When β-Ga2O3 (space group C2/m) doped with 6.3×10²⁰ cm⁻³ F substituting for 1.11% of the O (neutral impurity under periodic boundary conditions, site surrounded by 3 Ga (1 being tetrahedral), site-symmetry group m (C_s), cell held at the undoped r2SCAN lattice, without spin-orbit coupling) is calculated with LAK on r2SCAN geometries (remark: not checked against measurements; another form is close in energy, and other methods may prefer it), the ΔE_VBM (doped minus undoped, host cores aligned) is -0.018 eV, the band-unfolding weight of the VBM state is 97 %, the F contribution to the valence band maximum is 0.0 %, the doping-induced conduction band edge shift (aligned at the host cores) is -0.060 eV, the unfolded spectral weight of the conduction band minimum is 99 % and the percentage contribution of fluorine to the conduction band minimum (CBM) is 0.3 %.

When the gas-phase reaction In(OtBu) → In(OH) + Me2C=CH2 is calculated with transition-state theory on ωB97M(2)//PBE0-D3(BJ) (remark: not checked against measurements), the log10 k∞ (s⁻¹) at 200 °C is -15.0, the log10 k∞ (s⁻¹) at 300 °C is -10.0 and the log10 k∞ (s⁻¹) at 400 °C is -6.4.

We ran ωB97M(2)//PBE0-D3(BJ) on the gas-phase reaction SiH3(CH2SiMe3) → SiH2 + SiMe4 (remark: the same calculation in ωB97M-V missed its lab check) and found that its single-step barrier height in enthalpy at 298 K is 295.8 kJ mol⁻¹.

When a shorted capacitor of wurtzite Al0.67Sc0.33N (0001) between Ti-ended TiN(111) electrodes (8 cation planes thick, ordered alloy with zigzag chains of the rarer cation, at +2% biaxial strain, rock-salt TiN strained to fit the film, abrupt single-domain model) is calculated with PBEsol on r2SCAN+rVV10 geometries (remark: the same calculation in HSE06 missed its lab check; a band edge may be pinned at the Fermi level), the electron barrier height for polarization directed away from the interface is 0.30 eV, the electron Schottky barrier height with polarization pointing toward the interface is 1.24 eV, the p-type Schottky barrier with polarisation pointing away from the interface is 2.27 eV and the Φ_p (P pointing toward the interface) is 1.33 eV.

We ran r2SCAN+rVV10 on polar orthorhombic (Pca21) Hf0.5Zr0.5O2 ((001) film at -1% biaxial strain, one quasi-random Hf16Zr16O64 cell) and found that its average volume per cation is 33.04 Å^3, its mean polar displacement of the anions from their fluorite sites is 0.295 Å and its mean of the two in-plane normal stresses (positive in tension) is -5.0 GPa.

We ran B2GP-PLYP-D3(BJ)//ωB97X-D3(BJ) on the electron-induced heterolytic cleavage GeH2(OH) → GeH(OH)⁺ + H⁻ in the gas phase (remark: not checked against measurements) and found that its thermodynamic threshold (T = 0 K) is 10.21 eV.

We ran transition-state theory on r2SCAN+rVV10 (no better than guessing on published processes) on the initial uptake of tetrakis(dimethylamido)hafnium after the inhibitor bis(dimethylamino)dimethylsilane (100 Pa; a full layer wherever it stays) on bare Ru(0001) surface relative to amorphous HfO2 with 6.7 OH nm⁻² (precursor partial pressure 10 Pa) (remark: this method missed its lab check on sticking probabilities; first steps on ideal surfaces, not a film's selectivity; one patch of a glass that a learned potential made; the limits are for a further step that takes 1 s or no time; this approach missed its lab check on selectivity; uptake on HfO2 is rough; uptake on Ru(0001) may be too high) and found that its lower limit of log10 r_uptake(Ru(0001)) − log10 r_uptake(HfO2) at 150 °C is -4.3, its lower limit of log10 r_uptake(Ru(0001)) − log10 r_uptake(HfO2) at 250 °C is -3.4, its lower limit of log10 r_uptake(Ru(0001)) − log10 r_uptake(HfO2) at 350 °C is -2.7, its upper limit of the log10 uptake-rate ratio Ru(0001)/HfO2 at 150 °C is 0.8, its upper limit of the log10 uptake-rate ratio Ru(0001)/HfO2 at 250 °C is 0.9 and its upper limit of the log10 uptake-rate ratio Ru(0001)/HfO2 at 350 °C is 0.9.

We ran DFT (PBEsol) on pseudomorphic Pt on Al(100) (remark: the same calculation in r2SCAN+rVV10 missed its lab check on wetting; the program warned about an electronic state) and found that its monolayer binding energy per adatom, relative to atoms in vacuum, for the first ML (> 0 if bound) is 7.51 eV.

When the reaction O-Mo(NMe2)3* + H2O → O-Mo(NMe2)2(OH)* + HNMe2 (co-reactant's ligand exchange; following O-H* + Mo(NMe2)4 → O-Mo(NMe2)3* + HNMe2; the grafted Mo is bonded to one O of the surface) on α-cristobalite SiO2(101) terminated by 4.9 non-geminal single silanol groups per nm² (1.63 nm² surface cell) is calculated with r2SCAN+rVV10 (remark: this method missed its lab check on barriers; a lower path may exist; a structure isn't fully relaxed), the reverse activation energy from the adsorbed products is 0.36 eV and the max(E_j − E_i) over all states i and later states j of the reaction path, including the desorbed state is 0.92 eV.

When an isolated Zr⁰–Au⁰ atom pair (lowest electronic state found, unrestricted calculation) is calculated with scalar-relativistic ωB97M-V (remark: unlike r2SCAN's), the net number of unpaired electrons at 0.6 Å is 3, the net number of unpaired electrons at 0.7 Å is 1, the net number of unpaired electrons at 0.9 Å is 1 and the net number of unpaired electrons at 2 Å is 1.

When a free-standing (110) slab of tetragonal (P42/nmc) ZrO2 with 4 cation layers (orientation given for a 3.6 × 3.6 × 5.2 Å bulk cell, each surface carrying 2 adsorbed H2O per 26 Å²) is calculated with r2SCAN on r2SCAN+rVV10 geometries (remark: not checked against measurements), the energy with respect to the bulk monoclinic (P21/c) phase and isolated H2O at 0 K is -26.0 meV per cation and the bulk energy of the parent phase with respect to monoclinic P21/c bulk is 79.8 meV per cation.

When Cl migration by the interstitial mechanism in TaC in Fm-3m (at rest Cl takes a site of C and pushes that atom out, under 1 bar each of HCl and H2, as if the solution stayed dilute and no compound formed) is calculated with RPBE + harmonic transition-state theory on rescaled r2SCAN geometries and vibrations (remark: not checked against measurements; the small cell strains the interstitial, raising its energy; the small cell strains the saddle, raising its energy; a lower path may have been missed), the log10 permeability in atoms/(m·s) at 100 °C is -154.4, the log10 permeability in atoms/(m·s) at 400 °C is -78.0 and the log10 permeability in atoms/(m·s) at 800 °C is -42.5.

When the reaction Zn* + 2 Cl* + CH3OH(g) → Zn vacancy + ZnCl(OCH3)(g) + HCl(g) at a top Zn atom (originally bonded to 4 Cl) on δ-phase ZnCl2(100) (1.82 nm² surface cell) is calculated with ωB97M-V//r2SCAN+rVV10 (remark: r2SCAN+rVV10 missed its lab check on which materials etch), the overall ΔE per removed atom is 3.60 eV.

When Y-site Na in rhombohedral YOF is calculated with r2SCAN with HSE06 band edges (remark: a charge may not be stable; such peaks were too low in GaN), the PL band maximum ħω_max for radiative capture of a CBM electron in charge state -1 is 3.76 eV.

We ran r2SCAN+rVV10//rev-vdW-DF2 on AlH3Cl* dissociation to AlH3* + Cl* at the (110) surface of molybdenum (remark: this method puts whole depositions too far uphill; a bond is so stretched that an adsorbate may be little more than its pieces) and found that its energy of reaction with all species adsorbed separately is -0.49 eV.

We ran r2SCAN+rVV10 on rescaled PBEsol geometries on the (243) surface plane of Al3Sc (L12 structure, unreconstructed, vicinal to (111), lowest-energy edge termination in PBEsol at midway chemical potentials, whose least coordinated atom is Sc with 6 neighbours, with 0.33 more Sc atoms per period than the crystal and its terraces would have) (remark: not checked against measurements) and found that its WF is 3.82 eV.

When Si-N bond scission by aqueous H3PO4 in Si(NHSiH3)F2-NHSiH3 (a model cluster for Si3N4) (plus 3 explicit H2O, etchant conc. 1 M, proceeding associatively) is calculated with ωB97M-V/SMD//B3LYP-D4 (remark: this method missed its lab check), the electronic energy of the entrance-channel complex relative to the separated-reactant asymptote is -33.4 kJ mol⁻¹, the electronic energy ΔE of the first TS (formation of the silicon-oxygen bond) with the isolated reactants as zero is -33.5 kJ mol⁻¹, the electronic energy of formation of the first intermediate (adduct) from the isolated reactants is -44.8 kJ mol⁻¹, the electronic energy of the second transition state (2 hydrogen transfers) with respect to the isolated reactants is -30.0 kJ mol⁻¹, the ΔE_el(separated reactants → adduct IM2) is -80.6 kJ mol⁻¹ and the TS3 electronic energy (Si-N bond breaks, vs. free reactants) is -50.5 kJ mol⁻¹.

We ran DFT (r2SCAN) on an O atom (bonded to 1 Ga and 2 Zn; to 2 Ga and 2 Zn without the defect; 2.67 Å from the defect) at an O vacancy holding two H (charge +2; as one H on metal and a hydroxyl; the missing O was bonded to 2 Ga and 2 Zn; nearest metals Ga at 1.8 Å, Zn at 2.2 Å, Ga at 2.3 Å, Zn at 2.5 Å and Ga at 3.2 Å) in amorphous Ga-Zn-O with Ga:Zn = 5:1 (remark: such values missed their lab check; a learned potential made the glass) and found that its ¹⁷O QCC (C_Q) is -4.35 MHz and its EFG asymmetry parameter η is 0.88.

We ran r2SCAN + Landauer transport on the bcc W Σ7(321)[-111] symmetric tilt GB with Co solute (dopant on W site, 2.66 dopant atoms/nm²) (remark: this method missed its lab check on pure metals' clean boundaries; the functionals differ widely on the added resistance; what a magnetic solute adds depends strongly on the functional; the functionals differ on the solute's moment; may not be converged) and found that its segregation-induced change in GB specific resistance is 0.060 fΩ m², its specific resistance is 1.23 fΩ m², its mean electron reflectance is 50.5 % and its specific Landauer conductance (per unit area) is 0.4104 ×10¹⁵ S/m².

When the reaction Ti(N(CH3)2)3(Cp)* → Ti(N(CH3)2)3* + (Cp)* on Si-terminated TiSi(210) (axes b < c < a) is calculated with harmonic transition-state theory on optB88-vdW//rev-vdW-DF2 (remark: the same calculation in rev-vdW-DF2 missed its lab check on barriers), the log₁₀ of the forward rate constant k_f (s⁻¹) at 200 °C is 5.4, the log₁₀ of the forward rate constant k_f (s⁻¹) at 300 °C is 6.6, the log₁₀ of the forward rate constant k_f (s⁻¹) at 400 °C is 7.5, the log10 of the backward rate constant in site⁻¹ s⁻¹ at 300 °C and unit coverages is -5.4 and the log10 of the reaction probability per gas-surface collision at 300 °C is -1.5.

When In-site Ga in cubic In2O3 (S6 site of the In sublattice, net charge +2) is calculated with hybrid DFT (HSE06), the Ga-O bond length (2 nearest O atoms) is 1.87 Å, the Ga–O distance (3rd nearest O atom) is 1.89 Å, the separation between gallium and its 4th closest neighboring oxygen atom is 2.09 Å, the separation between gallium and its 5th closest neighboring oxygen atom is 2.13 Å and the separation between gallium and its 6th closest neighboring oxygen atom is 2.46 Å.

We ran transition-state theory on rev-vdW-DF2//r2SCAN+rVV10 on the reaction N-H* + Ru(EtCp)2 → N-Ru(EtCp)* + EtCpH (Ru(EtCp)2 = bis(ethylcyclopentadienyl)ruthenium) at a full inhibitor layer of dichlorodimethylsilane (bound by SiMe2Cl2 + H* → SiC2H6Cl* + HCl; 2.6 per nm²) on amorphous Si3N4 with 4.3 NH2 and 4.3 NH per nm² (1.16 nm² cell, gas at 10 Pa) (remark: not checked against measurements; a higher saddle may lie on the way; an unconfirmed saddle; its edge-sharing tetrahedra may be unusually reactive; one patch of a glass that a learned potential made; the slab has a lower form; with estimated vibrations) and found that its Arrhenius activation energy of the surface reaction starting from the adsorbed state at 250 °C is 4.02 eV, its decadic logarithm of the rate coefficient in s⁻¹ for reaction out of the adsorbed state at 250 °C is -25.8, its lg(k_rev/s⁻¹), T = 250 °C is 11.6 and its lg of the reactive collision probability at the surface at 250 °C is -37.9.

When ZnO:Nb (P6₃mc) with [Nb] = 8.8×10²⁰ cm⁻³ (2.08% of Zn sites) (periodic array of neutral dopants, at the undoped r2SCAN lattice, site symmetry m, no spin-orbit coupling) is calculated with LAK on r2SCAN geometries (remark: not checked against measurements; another form is close in energy, and other methods may prefer it; the Fermi level is uncertain), the Fermi energy E_F above the conduction-band minimum (CBM) is 1.407 eV.

When tricarbonyl(trimethylenemethane)ruthenium adsorbed on a full inhibitor layer of acetic acid (bound by AcOH + OH* → C2H3O2* + H2O; 5.4 per nm²), less one molecule per cell, on amorphous Al2O3 with 7.2 OH per nm² (1.11 nm² cell, gas at 10 Pa) is calculated with transition-state theory on ωB97M-V//r2SCAN+rVV10 (remark: not checked against measurements; one patch of a glass that a learned potential made; the reference layer relaxed to a lower form; the slab has a lower form; with estimated vibrations), the log₁₀ of the equilibrium fractional surface coverage of the undissociated molecule at 250 °C, reactions excluded is -8.3.

When the gas-phase dissociation GaMe2(NH3)⁺ → GaMe(NH3)⁺ + CH3 is calculated with ωB97M-V//ωB97X-D3(BJ) (remark: not checked against measurements), the E_diss at 0 K is 3.41 eV.

We ran transition-state theory on rev-vdW-DF2//r2SCAN+rVV10 on the reaction O-H* + SiMe3(NMe2) → O-SiMe3* + HNMe2 (SiMe3(NMe2) = (dimethylamino)trimethylsilane) on amorphous MoO3 with an OH density of 4.1 nm⁻², as a model of native Mo oxide (A = 1.46 nm², P = 10 Pa) (remark: this method missed its lab check on sticking probabilities; a lower, reacted state exists; an electron probably moves on adsorption; from a constrained structure, not a true saddle; one patch of a glass that a learned potential made; the adsorbed molecule is an ion; with estimated vibrations) and found that its log10(net TOF / s⁻¹) at 150 °C, without competing reactions is 1.3, its log10(net TOF / s⁻¹) at 250 °C, without competing reactions is 0.5, its log10(net TOF / s⁻¹) at 350 °C, without competing reactions is 0.0 and its log10(net TOF / s⁻¹) at 450 °C, without competing reactions is -0.4.

We ran scalar-relativistic r2SCAN on an isolated Rh⁰–Pd⁰ atom pair (Pd → Rh (at rest), vs. E_lab, classical scattering on the repulsive part of V(r), lowest state found) (remark: not checked against measurements) and found that its S_n(E = 203 eV) is 482 eV Å², its S_n(E = 610 eV) is 945 eV Å², its S_n(E = 2034 eV) is 1850 eV Å² and its S_n(E = 6102 eV) is 3060 eV Å².

We ran HSE06 on r2SCAN+rVV10 geometries on vacancy-compensated Y-doped Pca2₁ Hf0.5Zr0.5O2, Y on 6.25% of cation sites and vacancies on 1.56% of O sites ((111) thin film, in-plane biaxial strain -1%, one Hf15Zr15Y2O63 quasirandom supercell, homogeneous ferroelectric switching along the Pbcm path in which O²⁻ penetrates the cation planes) (remark: not checked against measurements) and found that its polarization reversal barrier is 170.5 meV per formula unit.

We ran DFT (r2SCAN) on an O atom (bonded to 1 In and 3 Zn; 3.40 Å from the defect) at interstitial H (charge -1; as a hydroxyl; nearest metals Zn at 2.3 Å, Zn at 2.4 Å, Zn at 2.5 Å, In at 2.5 Å and Zn at 2.7 Å) in In-Ga-Zn oxide (amorphous, 2:1:3 metal atomic ratio) (remark: not checked against measurements; a learned potential made the glass; it may ionize in a larger cell; metals trap two of the electrons, and in HSE06 such forms are almost never as stable as charge +1; includes a lasting rearrangement of the glass; without the cell's charged background, about 0.2 eV higher per unit of positive charge; with the core hole its sign may differ) and found that its O 1s binding energy shift in the initial-state approximation, relative to the O mean in the pristine film is -0.21 eV and its defect-induced initial-state shift in the O 1s binding energy of the same atom is -0.38 eV.

We ran LAK on r2SCAN geometries on an O atom (bonded to 3 In at 2.00 to 2.10 Å) in amorphous In-Ga-O with In:Ga = 2:1 (quenched, defect-free, sample ID 2) (remark: such values missed their lab check; a learned potential made the glass) and found that its ¹⁷O QCC (C_Q) is 5.16 MHz.

When the band of the antisymmetric deformation of SiH3 bonded to Si (mixed with the antisymmetric deformation of SiH3 bonded to Ge; 2 modes per cell) at the reacting site after the step Si2H6(g) → SiH3* + SiH3* (at the two atoms of one dimer (bare Si and bare Ge)) on Si(001)-(2×1):H surface (termination intact outside the sites involved) (cell area 2.4 nm²) is calculated with rev-vdW-DF2 (remark: not checked against measurements; the product may have lower forms), the out-of-plane IR intensity per cell is 8.1 km/mol.

When the gas-phase dissociation SiCpCl⁻ (rearranged) → SiCp + Cl⁻ is calculated with ωB97M-V//ωB97X-D3(BJ) (remark: not checked against measurements), the E_diss at 0 K is 1.43 eV.